{"formula": "LaYPt2", "sg": "Amm2", "xc": "DFT-HSE06", "remark": "doubtful: it includes the strain energy of another functional's geometry", "formation energy from the elements [eV atom⁻¹]": -1.33}
{"formula": "MoW2ZrN2", "sg": "P4mm", "xc": "optPBE-vdW", "remark": "doubtful: it includes the strain energy of another functional's geometry", "formation energy from the elements [eV atom⁻¹]": -0.20}
{"formula": "ordered Zn0.25Hg0.75Te", "sg": "P-43m", "xc": "vdW-DF-C09", "remark": "doubtful: it includes the strain energy of another functional's geometry", "formation energy from the elements [eV atom⁻¹]": -0.11}
{"formula": "GaAgPdPt", "sg": "P4mm", "xc": "MS1", "remark": "doubtful: it includes the strain energy of another functional's geometry", "formation energy from the elements [eV atom⁻¹]": -0.45}
{"formula": "ordered Cd0.8Hg0.2S0.6Se0.4", "sg": "Imm2", "xc": "DFT (LDA)", "remark": "doubtful: it includes the strain energy of another functional's geometry", "formation energy from the elements [eV atom⁻¹]": -0.54}
{"formula": "ordered In1.5Al0.5O3", "sg": "P-6m2", "xc": "DFT-r2SCAN", "formation energy from the elements [eV atom⁻¹]": -2.11}
{"formula": "TiGeTe6", "sg": "C2/m", "case": "ultrathin sheet, 1 layer", "xc": "r2SCAN+D3(BJ)", "formation energy from the elements [eV atom⁻¹]": -0.24}
{"formula": "Ga2PdY2", "sg": "C2/m", "xc": "DFT-r2SCAN", "formation energy from the elements [eV atom⁻¹]": -0.87}
{"formula": "Mg4SiGeO8", "sg": "P3m1", "xc": "r2SCAN+D3(BJ)", "formation energy from the elements [eV atom⁻¹]": -2.84}
{"formula": "Ga2SiS", "sg": "I-42d", "xc": "r2SCAN+D3(BJ)-ATM", "formation energy from the elements [eV atom⁻¹]": -0.36}
{"formula": "GaInO3 II", "xc": "r2SCAN+rVV10", "formation energy from the elements [eV atom⁻¹]": -2.03}
{"formula": "2H-BaNiO3", "sg": "P63/mmc", "xc": "RPA@r2SCAN", "formation energy from the elements [eV atom⁻¹]": -1.88}